Mn4RhCo3(100) surface (I4/mmm) (10.1-Å-thick slab) was studied in GGA-PBEsol, where its average DOS within approximately ±0.2 eV of the Fermi level equals 1.052 states/eV per atom, its DOS spin polarization near E_F equals 39.31 % and its max. atomic spin moment m_s equals 3.366 Bohr magnetons.